Task: estimate the LDA result for the neutral point defect V_S (site 2 of 2) in Pb7S3Se4 (C2/m) (28-atom supercell, elemental reference states).
Answer: E_form 2.34 eV